DFT results

PET-OMat-S+D3(BJ) (machine-learned potential) gives zinc-blende indium nitride (biaxial ε_∥ = +1.6%, (001) plane) a min. optical phonon freq. at Γ (imag. as negative) of 431.7 cm-1. HISS+SOC gives InPdRuLi (F-43m) a min. optical phonon freq. at Γ (imag. as negative) of 166.4 cm-1. r2SCAN+rVV10 gives CoTeI (Pmmn) a min. optical phonon freq. at Γ (imag. as negative) of 53.30 cm-1. DFT (PBEsol) gives Ti3NbPd8 (C2/m) a min. optical phonon freq. at Γ (imag. as negative) of 44.39 cm-1. DFT (PBEsol) gives Al₂GaInP₄ (P-42m) (+0.8% uniaxial deformation along [001]) a min. optical phonon freq. at Γ (imag. as negative) of 76.65 cm-1. rVV10 gives SnGe5P6 (Cm) a min. optical phonon freq. at Γ (imag. as negative) of 62.23 cm-1. DFT (PBEsol) gives TiTaGe₂Si₂ (Amm2) a min. optical phonon freq. at Γ (imag. as negative) of 109.0 cm-1, a λ of 0.454 and an average distance an electron travels between collisions at room temperature of 6.350 nm. DFT (PBEsol) predicts that Au₂Cs₄SbAs (Amm2) has a min. optical phonon freq. at Γ (imag. as negative) of 29.55 cm-1. EAM (force field) gives AlPd₆Ta (P4/mmm) a min. optical phonon freq. at Γ (imag. as negative) of 84.70 cm-1. r2SCAN meta-GGA gives Hg₇S₄Te₃ (R3m) a min. optical phonon freq. at Γ (imag. as negative) of 12.68 cm-1. PET-MAD-S 1.6 (machine-learned potential) gives AgBSe₂ (Cc) (8 GPa) (remark: doubtful) a min. optical phonon freq. at Γ (imag. as negative) of 52.68 cm-1. DFT-LDA predicts that magnesium sesquicarbide (Mg₂C₃) (C2/m) ((100) biaxial strain, ε_∥ = +3%, ε_⊥ = 0) has a min. optical phonon freq. at Γ (imag. as negative) of 213.2 cm-1.